r2SCAN predicts that an O atom (bonded to 2 In and 2 Ga; to 2 In and 1 Ga without the defect; 3.19 Å from the defect) at an O vacancy (charge 0; the missing O was bonded to 2 In and 1 Ga; nearest metals Ga at 1.6 Å, In at 2.0 Å, In at 2.6 Å, In at 2.9 Å and In at 3.7 Å) in a-InGaO (In:Ga = 3:1) (remark: such values missed their lab check; a learned potential made the glass) has a quadrupole coupling C_Q of ¹⁷O of 2.87 MHz and a field-gradient asymmetry η of 0.30.
HSE06 on r2SCAN geometries predicts that an O atom (bonded to 2 Ga and 1 Zn at 1.83 to 2.02 Å) in amorphous InGaZnO4 (defect-free, quenched sample 4) (remark: such values missed their lab check; a learned potential made the glass) has a quadrupole coupling C_Q of ¹⁷O of 6.27 MHz.
LAK on r2SCAN geometries predicts that an O atom (bonded to 2 In and 1 Ga; 3.99 Å from the defect) at an O vacancy (charge 0; the missing O was bonded to 3 In and 1 Zn; nearest metals Zn at 1.6 Å, In at 1.9 Å, In at 2.5 Å, In at 2.9 Å and In at 3.1 Å) in amorphous mixed oxide of indium, gallium and zinc in the atomic proportions 3:1:2 (remark: such values missed their lab check; a learned potential made the glass; it may ionize in a larger cell) has a quadrupole coupling C_Q of ¹⁷O of 5.08 MHz.
HSE06 on r2SCAN geometries gives an O atom (bonded to 3 In at 2.02 to 2.18 Å) in a-InZnO (In:Zn = 5:1) (pristine, quenched model 1) (remark: such values missed their lab check; a learned potential made the glass) a quadrupole coupling C_Q of ¹⁷O of 4.93 MHz.
HSE06 on r2SCAN geometries gives an O atom (bonded to 1 In, 1 Ga and 1 Zn at 1.85 to 2.15 Å) in amorphous mixed oxide of indium, gallium and zinc in the atomic proportions 4:2:3 (pristine, quenched model 6) (remark: such values missed their lab check; a learned potential made the glass) a quadrupole coupling C_Q of ¹⁷O of 3.99 MHz.
r2SCAN gives an O atom (bonded to 3 Ga at 1.85 to 2.03 Å) in amorphous mixed oxide of indium, gallium and zinc in the atomic proportions 1:2:1 (pristine, quenched model 1) (remark: such values missed their lab check; a learned potential made the glass) a quadrupole coupling C_Q of ¹⁷O of 5.09 MHz and a field-gradient asymmetry η of 0.24.
r2SCAN gives an O atom (bonded to 2 Ga and 1 Zn; 2.83 Å from the defect) at an O vacancy holding two H (charge +2; as one H on metal and a hydroxyl; the missing O was bonded to 3 Ga; nearest metals Ga at 1.8 Å, Ga at 2.4 Å, Ga at 2.8 Å, Ga at 2.9 Å and Ga at 3.1 Å) in amorphous mixed oxide of indium, gallium and zinc in the atomic proportions 1:4:1 (remark: such values missed their lab check; a learned potential made the glass) a quadrupole coupling C_Q of ¹⁷O of 5.05 MHz and a field-gradient asymmetry η of 0.31.
HSE06 on r2SCAN geometries gives an O atom (bonded to 2 Ga and 2 Zn; 2.51 Å from the defect) at interstitial H (charge -1; as H on metal; nearest metals Zn at 1.7 Å, Ga at 1.7 Å, Zn at 2.9 Å, Zn at 3.0 Å and In at 3.3 Å) in amorphous mixed oxide of indium, gallium and zinc in the atomic proportions 1:1:2 (remark: such values missed their lab check; a learned potential made the glass; usually not the lowest form at this charge; includes a lasting rearrangement of the glass) a quadrupole coupling C_Q of ¹⁷O of 2.91 MHz.
r2SCAN with semicore states predicts that an O atom (bonded to 1 In, 1 Ga and 2 Zn at 1.88 to 2.24 Å) in amorphous mixed oxide of indium, gallium and zinc in the atomic proportions 5:1:3 (pristine, quenched model 1) (remark: such values missed their lab check; a learned potential made the glass) has a quadrupole coupling C_Q of ¹⁷O of -3.12 MHz.
LAK on r2SCAN geometries predicts that an O atom (bonded to 3 Ga; 3.23 Å from the defect) at interstitial H (charge -1; as H on metal; nearest metals Ga at 1.6 Å, Ga at 2.1 Å, Ga at 3.0 Å, Ga at 3.1 Å and Zn at 3.3 Å) in a-GaZnO (Ga:Zn = 5:1) (remark: such values missed their lab check; a learned potential made the glass; usually not the lowest form at this charge; includes a lasting rearrangement of the glass) has a quadrupole coupling C_Q of ¹⁷O of 5.34 MHz.
LAK on r2SCAN geometries predicts that an O atom (neighbours Ga at 1.82 Å (which has 4 O), In at 2.11 Å (6 O), In at 2.14 Å (6 O); 3.88 Å from the defect) at an O vacancy (charge 0; the missing O was bonded to 1 In and 2 Ga; nearest metals Ga at 1.6 Å, Ga at 1.8 Å, In at 2.2 Å, Ga at 3.2 Å and Ga at 3.5 Å) in a-InGaO (In:Ga = 1:2) (remark: such values missed their lab check; a learned potential made the glass) has a quadrupole coupling C_Q of ¹⁷O of 4.78 MHz and a field-gradient asymmetry η of 0.79.
LAK on r2SCAN geometries gives an O atom (bonded to 2 In and 1 Ga at 1.82 to 2.23 Å) in amorphous mixed oxide of indium, gallium and zinc in the atomic proportions 2:2:1 (pristine, quenched model 2) (remark: such values missed their lab check; a learned potential made the glass) a quadrupole coupling C_Q of ¹⁷O of 4.53 MHz.
r2SCAN predicts that an O atom (bonded to 2 Ga and 1 Zn; 2.98 Å from the defect) at an O vacancy (charge 0; the missing O was bonded to 1 In and 2 Ga; nearest metals Ga at 1.4 Å, In at 1.9 Å, Ga at 2.0 Å, In at 3.5 Å and In at 3.6 Å) in amorphous mixed oxide of indium, gallium and zinc in the atomic proportions 4:1:1 (remark: such values missed their lab check; a learned potential made the glass) has a quadrupole coupling C_Q of ¹⁷O of 5.35 MHz and a field-gradient asymmetry η of 0.31.
HSE06 on r2SCAN geometries predicts that an O atom (bonded to 2 Ga and 1 Zn; to 2 Ga and 2 Zn without the defect; 3.82 Å from the defect) at interstitial H (charge -1; as H on metal; nearest metals Ga at 1.7 Å, Ga at 1.8 Å, Ga at 3.2 Å, Ga at 3.3 Å and Ga at 3.6 Å) in a-GaZnO (Ga:Zn = 2:1) (remark: such values missed their lab check; a learned potential made the glass; usually not the lowest form at this charge; includes a lasting rearrangement of the glass) has a quadrupole coupling C_Q of ¹⁷O of 5.65 MHz.
r2SCAN predicts that an O atom (bonded to 3 Ga at 1.82 to 1.85 Å) in amorphous Ga₂O₃ (pristine, quenched model 1) (remark: such values missed their lab check; a learned potential made the glass) has a quadrupole coupling C_Q of ¹⁷O of 6.02 MHz and a field-gradient asymmetry η of 0.02.
r2SCAN gives an O atom (neighbours Zn at 1.90 Å (which has 4 O), Zn at 1.91 Å (4 O), In at 2.00 Å (4 O); 3.73 Å from the defect) at an O vacancy (charge +2; the missing O was bonded to 1 Ga and 2 Zn; nearest metals Ga at 1.8 Å, Zn at 2.6 Å, Zn at 3.0 Å, Zn at 3.3 Å and Zn at 3.5 Å) in amorphous mixed oxide of indium, gallium and zinc in the atomic proportions 1:3:6 (remark: such values missed their lab check; a learned potential made the glass; includes a lasting rearrangement of the glass) a quadrupole coupling C_Q of ¹⁷O of 5.57 MHz and a field-gradient asymmetry η of 0.46.
r2SCAN with semicore states predicts that an O atom (bonded to 2 In, 1 Ga and 1 Zn at 1.89 to 2.28 Å) in amorphous In-Ga-Zn oxide (In:Ga:Zn = 5:1:6) (defect-free, quenched sample 3) (remark: such values missed their lab check; a learned potential made the glass) has a quadrupole coupling C_Q of ¹⁷O of 3.06 MHz.
r2SCAN with semicore states predicts that an O atom (bonded to 2 In and 1 Ga at 1.88 to 2.19 Å) in a-InGaO (In:Ga = 1:1) (pristine, quenched model 2) (remark: such values missed their lab check; a learned potential made the glass) has a quadrupole coupling C_Q of ¹⁷O of 5.55 MHz.
HSE06 on r2SCAN geometries gives an O atom (bonded to 1 In and 2 Ga; 3.71 Å from the defect) at an O vacancy (charge 0; the missing O was bonded to 1 In and 2 Ga; nearest metals In at 1.4 Å, Ga at 2.0 Å, Ga at 2.5 Å, Zn at 3.5 Å and Ga at 3.5 Å) in amorphous mixed oxide of indium, gallium and zinc in the atomic proportions 2:3:1 (remark: such values missed their lab check; a learned potential made the glass) a quadrupole coupling C_Q of ¹⁷O of 3.78 MHz.
HSE06 on r2SCAN geometries predicts that an O atom (bonded to 3 In; 3.85 Å from the defect) at an O vacancy (charge 0; the missing O was bonded to 4 In; nearest metals In at 1.8 Å, In at 2.0 Å, In at 2.6 Å, In at 3.0 Å and In at 3.7 Å) in amorphous In₂O₃ (remark: such values missed their lab check; a learned potential made the glass; it may ionize in a larger cell) has a quadrupole coupling C_Q of ¹⁷O of 5.24 MHz.
r2SCAN with semicore states predicts that an O atom (bonded to 2 In and 1 Zn at 1.85 to 2.16 Å) in amorphous In-Ga-Zn oxide (In:Ga:Zn = 2:1:1) (defect-free, quenched sample 7) (remark: such values missed their lab check; a learned potential made the glass) has a quadrupole coupling C_Q of ¹⁷O of 4.32 MHz.
HSE06 on r2SCAN geometries predicts that an O atom (bonded to 1 In, 1 Ga and 1 Zn at 1.81 to 2.38 Å) in amorphous In-Ga-Zn oxide (In:Ga:Zn = 3:2:1) (defect-free, quenched sample 2) (remark: such values missed their lab check; a learned potential made the glass) has a quadrupole coupling C_Q of ¹⁷O of -3.84 MHz.
r2SCAN gives an O atom (bonded to 2 Ga and 2 Zn; 3.67 Å from the defect) at an O vacancy (charge 0; the missing O was bonded to 2 Ga and 2 Zn; nearest metals Zn at 1.7 Å, Ga at 1.8 Å, Ga at 1.8 Å, Zn at 2.6 Å and Zn at 3.1 Å) in amorphous Ga-Zn oxide (Ga:Zn = 1:1) (remark: such values missed their lab check; a learned potential made the glass) a quadrupole coupling C_Q of ¹⁷O of -3.26 MHz and a field-gradient asymmetry η of 0.27.
r2SCAN predicts that an O atom (of a hydroxyl; neighbours Zn at 1.97 Å (which has 4 O), In at 2.11 Å (6 O); H at 0.984 Å; 0.98 Å from the defect) at interstitial H (charge +1; as a hydroxyl; nearest metals Zn at 2.5 Å, In at 2.7 Å, Zn at 2.8 Å, Ga at 3.0 Å and Zn at 3.0 Å) in amorphous mixed oxide of indium, gallium and zinc in the atomic proportions 1:3:2 (remark: such values missed their lab check; a learned potential made the glass) has a quadrupole coupling C_Q of ¹⁷O of -5.96 MHz and a field-gradient asymmetry η of 0.79.
HSE06 on r2SCAN geometries predicts that an O atom (bonded to 3 In; to 4 In without the defect; 3.96 Å from the defect) at interstitial H (charge -1; as a hydroxyl; nearest metals Ga at 2.3 Å, In at 2.5 Å, In at 2.5 Å, In at 2.8 Å and Ga at 2.9 Å) in amorphous mixed oxide of indium, gallium and zinc in the atomic proportions 3:1:1 (remark: such values missed their lab check; a learned potential made the glass; it may ionize in a larger cell; metals trap two of the electrons, and in HSE06 such forms are almost never as stable as charge +1; includes a lasting rearrangement of the glass) has a quadrupole coupling C_Q of ¹⁷O of 4.08 MHz.
HSE06 on r2SCAN geometries predicts that an O atom (bonded to 1 In and 2 Zn; 2.26 Å from the defect) at interstitial H (charge -1; as a hydroxyl; nearest metals In at 2.6 Å, In at 2.7 Å, In at 2.7 Å, Zn at 2.9 Å and Zn at 3.1 Å) in amorphous In-Zn oxide (In:Zn = 1:1) (remark: such values missed their lab check; a learned potential made the glass; metals trap two of the electrons, and in HSE06 such forms are almost never as stable as charge +1; includes a lasting rearrangement of the glass) has a quadrupole coupling C_Q of ¹⁷O of -3.40 MHz.
r2SCAN with semicore states gives an O atom (bonded to 4 In at 2.07 to 2.46 Å) in a-InGaO (In:Ga = 2:1) (pristine, quenched model 1) (remark: such values missed their lab check; a learned potential made the glass; the sign means little, as η is near 1) a quadrupole coupling C_Q of ¹⁷O of -2.72 MHz.
r2SCAN predicts that an O atom (bonded to 3 In and 1 Zn; 1.89 Å from the defect) at interstitial H (charge -1; as a hydroxyl; nearest metals Zn at 2.3 Å, Ga at 2.4 Å, In at 2.6 Å, In at 2.6 Å and In at 2.9 Å) in amorphous In-Ga-Zn oxide (In:Ga:Zn = 10:1:1) (remark: such values missed their lab check; a learned potential made the glass; it may ionize in a larger cell; metals trap two of the electrons, and in HSE06 such forms are almost never as stable as charge +1; includes a lasting rearrangement of the glass) has a quadrupole coupling C_Q of ¹⁷O of 1.57 MHz and a field-gradient asymmetry η of 0.23.
HSE06 on r2SCAN geometries gives an O atom (bonded to 1 Ga and 2 Zn; 3.06 Å from the defect) at an O vacancy holding one H (charge -1; as H on metal; the missing O was bonded to 4 Zn; nearest metals Zn at 1.5 Å, Zn at 1.7 Å, In at 2.1 Å, Zn at 2.7 Å and Zn at 3.3 Å) in amorphous mixed oxide of indium, gallium and zinc in the atomic proportions 1:1:4 (remark: such values missed their lab check; a learned potential made the glass; it may ionize in a larger cell; metals trap two of the electrons, and in HSE06 such forms are almost never as stable as charge +1) a quadrupole coupling C_Q of ¹⁷O of 5.24 MHz.